We ran BEEF-vdW on rescaled rev-vdW-DF2 geometries on one palladium atom incorporated on the cobalt sublattice of CoSi2 at 0.7 Å below the silicon-terminated (111) face (remark: the same calculation in rev-vdW-DF2 missed its lab check on pure metals; the thin clean slab is slightly more stable with its upper planes slid) and found that its substitution energy (Pd taken from solid Pd, Co returned to ferromagnetic solid Co) is 0.20 eV and its segregation energy (from the like site 3.8 Å deep, negative if this site is favored) is -0.62 eV.

When Mg-for-Cu substitution in amorphous Cu50Zr50 (mean value over the sites sampled) is calculated with PBEsol on r²SCAN geometries (remark: not checked against measurements; a learned potential made the glass), the substitution energy (against bulk Mg and bulk Cu) is 1.10 eV.

We ran BEEF-vdW on rescaled rev-vdW-DF2 geometries on Nb substituting for one Rh atom 4.5 Å beneath the stepped Rh(211) surface (remark: the same calculation in rev-vdW-DF2 missed its lab check on pure metals) and found that its substitution energy (Nb taken from solid Nb, Rh returned to solid Rh) is -1.67 eV.

We ran RPBE on rescaled rev-vdW-DF2 geometries on Br substituted for one Mo atom 2.3 Å beneath the Mo/Si-terminated tetragonal MoSi2(110) surface (off-site relaxation of Br) (remark: the same calculation in rev-vdW-DF2 missed its lab check on pure metals; a host atom moved far off its site; metastable, as a structure with a displaced host atom lies over 1 eV lower) and found that its substitution energy (Br taken from gaseous HBr minus ½ H2, Mo returned to solid Mo) is 5.91 eV and its segregation energy (from the like site 4.6 Å deep, negative if this site is favored) is -1.92 eV.